r2SCAN+rVV10//rev-vdW-DF2 run on Ru(EtCp)2 adsorbed on Ru(0001) precovered with 5.0 H per nm², 1.59 nm² cell (remark: the same calculation in rev-vdW-DF2 missed its lab check on clean surfaces; the search may have missed a lower arrangement of the layer) finished: adsorption energy (negative values indicate binding) = -1.80 eV, ΔE_ads relative to the clean surface (positive = weaker adsorption) = 0.04 eV
rev-vdW-DF2 run on H2 adsorbed on Mo(110) precovered with 1.7 (Cp) per nm², 1.75 nm² cell (remark: this method missed its lab check on clean surfaces) finished: adsorption energy (negative values indicate binding) = -0.38 eV
RPA+rSE@PBEsol//r2SCAN+rVV10 run on AlMe3 adsorbed on fluorinated α-Al2O3(0001), with 15.3 bridging F per nm², coverage 0.73 per nm², intact (remark: not checked against measurements; counts from the monomer, though the vapour can be largely dimers) finished: E_ads (negative for stable adsorption) = -0.33 eV
ωB97M-V//r2SCAN+rVV10 run on SiH3(NiPr2) adsorbed on Si(100)-(2×1), with one Cl on each dimer atom, coverage 0.85 per nm², intact (remark: not checked against measurements) finished: E_ads (negative for stable adsorption) = -0.49 eV
rev-vdW-DF2//r2SCAN+rVV10 run on C2H2 adsorbate on non-crystalline SiO2 with an areal density of 4.1 OH groups per nm², coverage 0.69 per nm², intact (remark: the same calculation in r2SCAN+rVV10 missed its lab check; one small patch, and a learned potential made the glass; the surface is metastable, as it has a lower form; at best metastable, as a reacted form is lower in r2SCAN+rVV10) finished: E_ads (negative for stable adsorption) = -0.44 eV
ωB97M-V//r2SCAN+rVV10 run on NF3 adsorbate on non-crystalline HfO2 with an areal density of 6.7 OH groups per nm², coverage 0.84 per nm², intact (remark: not checked against measurements; one small patch, and a learned potential made the glass) finished: E_ads (negative for stable adsorption) = -0.49 eV
rev-vdW-DF2 run on BEt3 adsorbed on bare Cu(111), coverage 1.14 per nm², intact (remark: the same calculation in r2SCAN+rVV10 missed its lab check) finished: E_ads (negative for stable adsorption) = -0.67 eV
HSE06-D3//r2SCAN+rVV10 run on SnCl4 adsorbed on bare Ge(100), with buckled dimers (p(2×2)), coverage 0.78 per nm², intact (remark: the same calculation in r2SCAN+rVV10 missed its lab check; the program warned about an electronic state; partly dissociated, with a bond stretched by over 18%; the gap nearly closes, so it's sensitive to the cell and method; at best metastable, as a reacted form is lower in r2SCAN+rVV10) finished: E_ads (negative for stable adsorption) = -2.87 eV
rev-vdW-DF2 run on SnCl4 adsorbed on the clean TiN(100) surface, coverage 0.86 per nm², intact (remark: the same calculation in r2SCAN+rVV10 missed its lab check) finished: E_ads (negative for stable adsorption) = -4.91 eV